{"formula": "Ni2Mn3O8", "sg": "C2/m, monoclinic", "case": "Cu on the Ni site (Cu_Ni), 1 in 8", "xc": "N12", "remark": "doubtful: it includes the strain energy of another functional's geometry", "substitution energy E_sub [eV]": 0.58}
{"formula": "LuBiO3", "sg": "Cc, monoclinic", "case": "Ge on the Bi site (Ge_Bi) (3-fold site), 1 in 8", "xc": "hybrid DFT (HSE06)", "remark": "doubtful: it includes the strain energy of another functional's geometry", "substitution energy E_sub [eV]": 0.86}
{"formula": "Sc3ZrGa12", "sg": "P4/mmm, tetragonal", "case": "Cd on the Sc site (Cd_Sc) (site 2 of 2), 1 in 6", "xc": "DFT (LDA)", "remark": "doubtful: it includes the strain energy of another functional's geometry", "substitution energy E_sub [eV]": 3.15}
{"formula": "RhAgF6", "sg": "R-3, rhombohedral", "case": "Pb on the Ag site (Pb_Ag), 1 in 4", "xc": "DFT (r2SCAN)", "substitution energy E_sub [eV]": -3.69}
{"formula": "α-Co", "sg": "P63/mmc, hexagonal", "case": "Ir on a lattice site (Ir_Co), 1 in 36", "xc": "DFT (r2SCAN)", "substitution energy E_sub [eV]": -0.03}
{"formula": "Ta3WO6", "sg": "R3, rhombohedral", "case": "Hf on the Ta site (Hf_Ta) (site 3 of 3), 1 in 12", "xc": "hybrid DFT (HSE06)", "remark": "doubtful: the cells may differ in a second way, such as a distortion that only some of them made, so their differences needn't come from the stated change", "substitution energy E_sub [eV]": -3.23}
{"formula": "rock-salt CrN", "sg": "Fm-3m", "case": "As substituting for Cr, 1 in 16", "xc": "DFT (PBEsol)", "remark": "not the ground state", "substitution energy E_sub [eV]": 3.01}
{"formula": "TaNb2MoS8", "sg": "P-6m2, hexagonal", "case": "Sb on the Ta site (Sb_Ta), 1 in 4", "xc": "DFT (LDA)", "remark": "doubtful: it includes the strain energy of another functional's geometry", "substitution energy E_sub [eV]": 4.91}
{"formula": "Y2ZnSn", "sg": "P-1, triclinic", "case": "In on the Sn site (In_Sn), 1 in 8", "xc": "DFT (PBEsol)", "substitution energy E_sub [eV]": 0.86}
{"formula": "Pd3In", "sg": "Pmmn", "case": "Zn substituting for In, 1 in 8", "xc": "DFT (PBEsol)", "substitution energy E_sub [eV]": 0.65}
{"formula": "ZrPdAs", "sg": "P63/mmc, hexagonal", "case": "Y on the Zr site (Y_Zr) (site 1 of 2), 1 in 16", "xc": "hybrid DFT (HSE06)", "remark": "doubtful: it includes the strain energy of another functional's geometry", "substitution energy E_sub [eV]": -1.21}
{"formula": "Al4As3Sb", "sg": "Amm2", "case": "Sn substituting for Sb, 1 in 4", "xc": "DFT (PBEsol)", "remark": "doubtful", "substitution energy E_sub [eV]": 1.10}
{"formula": "chalcopyrite CdSiAs2", "case": "S on the As site (S_As), 1 in 16", "xc": "DFT (PBEsol)", "substitution energy E_sub [eV]": 0.21}
{"formula": "PbS", "sg": "P63/mmc, hexagonal", "case": "In on the Pb site (In_Pb), 1 in 18", "xc": "hybrid DFT (HSE06)", "remark": "doubtful: it includes the strain energy of another functional's geometry", "substitution energy E_sub [eV]": 0.51}
{"formula": "modified-fluorite RuO2", "case": "Y on the Ru site (Y_Ru), 1 in 8", "xc": "PET-OMat-S (machine-learned potential)", "substitution energy E_sub [eV]": -5.48}
{"formula": "Cs4Au2AsBi", "sg": "Amm2, orthorhombic", "case": "Sb on the Bi site (Sb_Bi), 1 in 4", "xc": "r2SCAN+D3(BJ)-ATM", "remark": "doubtful: it includes the strain energy of another functional's geometry", "substitution energy E_sub [eV]": -0.36}